Simulation summary

all-amorphous Al2O3-on-InGa3Zn2O8 stack, O atom (bonded to 1 Ga at 1.74 Å and 1 Zn at 1.81 Å with an angle of 123°; 4.0 Å from the defect's centre; 0.8 Å into the amorphous InGa3Zn2O8 from the interface) at N on O's site with added H (charge +6; 1.6 Å into the amorphous InGa3Zn2O8 from the interface) in a stack by HSE06 (remark: one small model of the interface; includes a wider rearrangement of the stack; an unsure alignment) => O IAO charge (ground state) -1.00 e
layer of SiO2 on top of Si3N4, O atom (bonded to 1 Si at 1.66 Å and 1 As at 1.80 Å with an angle of 115°; bonded to the added As; 1.0 Å into the amorphous Si3N4 from the interface) at a Si dangling bond (backed by two N and one O) with As in place of the Si (charge 0; 0.4 Å into the amorphous Si3N4 from the interface) in a stack by HSE06 (remark: one small model of the interface) => O IAO charge (ground state) -0.86 e
all-amorphous HfO2-on-InGaZn4O7 stack, O atom (bonded to 1 Ga at 1.84 Å and 3 Zn at 2.01 to 2.13 Å; 3.0 Å from the defect's centre; 4.0 Å into the amorphous InGaZn4O7 from the interface) at an O vacancy with added 2 F (charge 0; 1.3 Å into the amorphous InGaZn4O7 from the interface) in a stack by HSE06 (remark: one small model of the interface) => O IAO charge (ground state) -1.15 e
SiO2/4H-SiC(1-100) stack, O atom (bonded to 1 C at 1.45 Å and 1 Si at 1.63 Å with an angle of 118°; 2.6 Å from the defect's centre; 1.0 Å into the amorphous SiO2 from the interface) at a Si dangling bond (backed by three C) (charge -1; 0.2 Å into the 4H-SiC from the interface) in a stack by HSE06 (remark: one small model of the interface) => O IAO charge (ground state) -0.66 e